Calculated properties

formula	space group	theory	remark	result
Cu3CdZn2O6	P3m1	SevenNet-l3i5 (machine-learned potential)	-	VRH shear modulus G 14.95 GPa; Young's modulus (Voigt–Reuss–Hill average) 43.01 GPa; elastic tensor component C11 143.8 GPa; elastic tensor component C12 114.7 GPa; elastic tensor component C13 96.10 GPa; elastic tensor component C33 146.0 GPa
V6WMo	P4/mmm	PET-OMAD-S (machine-learned potential)	-	VRH shear modulus G 27.50 GPa; Young's modulus (Voigt–Reuss–Hill average) 78.73 GPa; elastic tensor component C11 226.3 GPa; elastic tensor component C12 192.3 GPa; elastic tensor component C13 153.7 GPa; elastic tensor component C33 267.8 GPa
TiRuGa	P-62m	PET-OMat-S (machine-learned potential)	-	VRH shear modulus G 56.93 GPa; Young's modulus (Voigt–Reuss–Hill average) 153.7 GPa; elastic tensor component C11 239.2 GPa; elastic tensor component C12 167.5 GPa; elastic tensor component C13 124.5 GPa; elastic tensor component C33 228.5 GPa
ordered YNi2SiAs0.5P0.5	Amm2	PET-OMat-S (machine-learned potential)	-	VRH shear modulus G 66.96 GPa; Young's modulus (Voigt–Reuss–Hill average) 172.3 GPa; max. Γ phonon freq. (computed cell) 393.5 cm-1; E_mix (ref. YNi2SiP and YNi2SiAs, both I4mm) -0.004 meV atom⁻¹; νH 0.286; longitudinal wave velocity of the polycrystalline aggregate 5.921 km s⁻¹
InAl5P3Sb3	P3m1	MACE-MPA-0 (machine-learned potential)	-	VRH shear modulus G 25.81 GPa; Young's modulus (Voigt–Reuss–Hill average) 68.28 GPa; elastic tensor component C11 102.2 GPa; elastic tensor component C12 44.97 GPa; elastic tensor component C13 42.25 GPa; elastic tensor component C33 114.9 GPa
BaSr2Te3	P-3m1	PBEsol	-	VRH shear modulus G 20.14 GPa; Young's modulus (Voigt–Reuss–Hill average) 50.54 GPa; elastic tensor component C11 59.46 GPa; elastic tensor component C12 17.82 GPa; elastic tensor component C13 25.50 GPa
Zr2GaSb3	P-4m2	SevenNet-0 (machine-learned potential)	-	VRH shear modulus G 14.30 GPa; Young's modulus (Voigt–Reuss–Hill average) 40.78 GPa; elastic tensor component C11 112.1 GPa; elastic tensor component C12 86.64 GPa; elastic tensor component C13 69.86 GPa; elastic tensor component C33 151.3 GPa
KTlSn2Br6	R3	PET-OMat-S (machine-learned potential)	-	VRH shear modulus G 2.53 GPa; Young's modulus (Voigt–Reuss–Hill average) 6.58 GPa; max. Γ phonon freq. (computed cell) 155.9 cm-1; E_mix (ref. TlSnBr3 and KSnBr3, both R3c) 0.063 meV atom⁻¹; νH 0.300; longitudinal wave velocity of the polycrystalline aggregate 1.483 km s⁻¹
Zn6S4SeTe	P3m1	PET-OMat-S (machine-learned potential)	-	VRH shear modulus G 28.62 GPa; Young's modulus (Voigt–Reuss–Hill average) 73.97 GPa; elastic tensor component C11 97.99 GPa; elastic tensor component C12 41.39 GPa; elastic tensor component C13 34.84 GPa; elastic tensor component C33 116.6 GPa
Al5P2As3	C2	GFN1-xTB (tight binding)	-	VRH shear modulus G 32.79 GPa; Young's modulus (Voigt–Reuss–Hill average) 84.83 GPa; νH 0.293; empirically estimated Vickers hardness 4.951 GPa; longitudinal wave velocity of the polycrystalline aggregate 5.866 km s⁻¹; aggregate shear-wave velocity VS 3.171 km s⁻¹
ordered Cs1.5Rb0.5N3Cl	P4	PBEsol	-	VRH shear modulus G 7.72 GPa; Young's modulus (Voigt–Reuss–Hill average) 20.19 GPa; elastic tensor component C11 28.86 GPa; elastic tensor component C12 14.38 GPa; elastic tensor component C13 9.31 GPa
BeZn3S4	P-43m	SevenNet-0 (machine-learned potential)	-	VRH shear modulus G 34.97 GPa; Young's modulus (Voigt–Reuss–Hill average) 90.87 GPa; elastic tensor component C11 106.7 GPa; elastic tensor component C12 59.87 GPa; elastic tensor component C44 45.78 GPa; max. Γ phonon freq. (computed cell) 492.4 cm-1
LiYAuAl	F-43m	MACE-MPA-0 (machine-learned potential)	-	VRH shear modulus G 32.19 GPa; Young's modulus (Voigt–Reuss–Hill average) 86.02 GPa; elastic tensor component C11 128.3 GPa; elastic tensor component C12 67.17 GPa; elastic tensor component C44 33.30 GPa; νH 0.336
AlNbO4	Pnc2	SevenNet-l3i5 (machine-learned potential)	-	VRH shear modulus G 69.67 GPa; Young's modulus (Voigt–Reuss–Hill average) 185.6 GPa; νH 0.332; longitudinal wave velocity of the polycrystalline aggregate 7.566 km s⁻¹; aggregate shear-wave velocity VS 3.792 km s⁻¹; ΘD (elastic) 578.2 K
Hf4PbGeAs6	I-42m	MACE-MPA-0 (machine-learned potential)	-	VRH shear modulus G 54.64 GPa; Young's modulus (Voigt–Reuss–Hill average) 141.2 GPa; max. Γ phonon freq. (computed cell) 245.3 cm-1; E_mix (ref. Hf2GeAs3 and Hf2PbAs3, both P-4m2) 9.284 meV atom⁻¹; νH 0.292; longitudinal wave velocity of the polycrystalline aggregate 4.272 km s⁻¹
ordered Cd0.2Hg0.8Se0.6Te0.4	Imm2	PET-OMat-S (machine-learned potential)	-	VRH shear modulus G 13.95 GPa; Young's modulus (Voigt–Reuss–Hill average) 37.20 GPa; νH 0.333; longitudinal wave velocity of the polycrystalline aggregate 2.811 km s⁻¹; aggregate shear-wave velocity VS 1.405 km s⁻¹; ΘD (elastic) 146.2 K
NbAl3	P4/mmm	PET-OMAD-S (machine-learned potential)	-	VRH shear modulus G 31.37 GPa; Young's modulus (Voigt–Reuss–Hill average) 85.62 GPa; elastic tensor component C11 218.6 GPa; elastic tensor component C12 75.75 GPa; elastic tensor component C13 26.36 GPa; elastic tensor component C33 253.5 GPa
In2GaAl2P5	I-4m2	GFN1-xTB (tight binding)	-	VRH shear modulus G 31.21 GPa; Young's modulus (Voigt–Reuss–Hill average) 81.64 GPa; elastic tensor component C11 120.5 GPa; elastic tensor component C12 36.80 GPa; elastic tensor component C13 57.01 GPa; elastic tensor component C33 95.40 GPa
Cu2HgIn2SeS4	Cm	PBEsol	-	VRH shear modulus G 22.98 GPa; Young's modulus (Voigt–Reuss–Hill average) 62.08 GPa; max. Γ phonon freq. (computed cell) 323.2 cm-1; E_mix (ref. Cu2HgIn2S5 and Cu2HgIn2Se5, both Cm) 4.739 meV atom⁻¹; νH 0.350; longitudinal wave velocity of the polycrystalline aggregate 4.186 km s⁻¹
Na2ZrF6	P-62m	PET-MAD-S 1.6 (machine-learned potential)	-	VRH shear modulus G 32.47 GPa; Young's modulus (Voigt–Reuss–Hill average) 84.36 GPa; elastic tensor component C11 111.7 GPa; elastic tensor component C12 57.15 GPa; elastic tensor component C13 33.62 GPa; elastic tensor component C33 159.2 GPa
Ti4AlSn	C2/m	PET-OMAD-S (machine-learned potential)	-	VRH shear modulus G 61.80 GPa; Young's modulus (Voigt–Reuss–Hill average) 156.5 GPa; νH 0.266; longitudinal wave velocity of the polycrystalline aggregate 5.957 km s⁻¹; aggregate shear-wave velocity VS 3.363 km s⁻¹; ΘD (elastic) 432.5 K
GaAl2P2As	I-4m2	PET-MAD-S 1.6 (machine-learned potential)	-	VRH shear modulus G 45.22 GPa; Young's modulus (Voigt–Reuss–Hill average) 112.8 GPa; elastic tensor component C11 143.7 GPa; elastic tensor component C12 24.93 GPa; elastic tensor component C13 54.19 GPa; elastic tensor component C33 114.8 GPa
La2Mn4AlGa3C2	I4mm	MACE-MPA-0 (machine-learned potential)	-	VRH shear modulus G 69.42 GPa; Young's modulus (Voigt–Reuss–Hill average) 169.5 GPa; max. Γ phonon freq. (computed cell) 514.0 cm-1; E_mix (ref. LaMn2Al2C and LaMn2Ga2C, both P4/mmm) -0.733 meV atom⁻¹; νH 0.221; longitudinal wave velocity of the polycrystalline aggregate 5.324 km s⁻¹
wurtzite MgTe	-	r2SCAN	-	VRH shear modulus G 13.45 GPa; Young's modulus (Voigt–Reuss–Hill average) 36.08 GPa; relative energy vs. the sphalerite-type polymorph -0.83 meV atom⁻¹; νH 0.341; longitudinal wave velocity of the polycrystalline aggregate 3.864 km s⁻¹
Ga2Al2P3Sb	P3m1	SevenNet-0 (machine-learned potential)	-	VRH shear modulus G 25.81 GPa; Young's modulus (Voigt–Reuss–Hill average) 68.88 GPa; elastic tensor component C11 104.0 GPa; elastic tensor component C12 51.53 GPa; elastic tensor component C13 46.98 GPa; elastic tensor component C33 126.1 GPa
ScMnRhPt	F-43m	MACE-MPA-0 (machine-learned potential)	-	VRH shear modulus G 32.31 GPa; Young's modulus (Voigt–Reuss–Hill average) 90.80 GPa; elastic tensor component C11 165.3 GPa; elastic tensor component C12 156.4 GPa; elastic tensor component C44 87.42 GPa; νH 0.405
LaScNi2Al2	P-3m1	MACE-MPA-0 (machine-learned potential)	-	VRH shear modulus G 31.66 GPa; Young's modulus (Voigt–Reuss–Hill average) 82.02 GPa; elastic tensor component C11 140.2 GPa; elastic tensor component C12 64.22 GPa; elastic tensor component C13 31.11 GPa; elastic tensor component C33 92.46 GPa
LaZrSi	P4/nmm	PET-OMAD-S (machine-learned potential)	-	VRH shear modulus G 37.69 GPa; Young's modulus (Voigt–Reuss–Hill average) 95.55 GPa; elastic tensor component C11 172.9 GPa; elastic tensor component C12 -24.44 GPa; elastic tensor component C13 49.43 GPa; elastic tensor component C33 125.1 GPa
Cs2KIrH6	Fm-3m	vdW-DF2	-	VRH shear modulus G 13.97 GPa; Young's modulus (Voigt–Reuss–Hill average) 35.64 GPa; elastic tensor component C11 40.36 GPa; elastic tensor component C12 19.57 GPa; elastic tensor component C44 17.02 GPa
Y3SnSb4	Pm-3m	vdW-DF2	doubtful	VRH shear modulus G 25.73 GPa; Young's modulus (Voigt–Reuss–Hill average) 65.61 GPa; νH 0.275; longitudinal wave velocity of the polycrystalline aggregate 3.886 km s⁻¹; aggregate shear-wave velocity VS 2.165 km s⁻¹; ΘD (elastic) 223.8 K
ordered HfSnSe0.5S0.5	P4mm	N12	-	VRH shear modulus G 37.69 GPa; Young's modulus (Voigt–Reuss–Hill average) 101.7 GPa; elastic tensor component C11 173.3 GPa; elastic tensor component C12 95.63 GPa; elastic tensor component C13 58.20 GPa; elastic tensor component C33 244.8 GPa
SnPbGe3Si3	Pm	PET-OMAD-S (machine-learned potential)	-	VRH shear modulus G 29.67 GPa; Young's modulus (Voigt–Reuss–Hill average) 76.39 GPa; max. Γ phonon freq. (computed cell) 379.3 cm-1; E_mix (ref. Sn2Ge3Si3 and Pb2Ge3Si3, both Pm) -3.282 meV atom⁻¹; νH 0.287; longitudinal wave velocity of the polycrystalline aggregate 4.344 km s⁻¹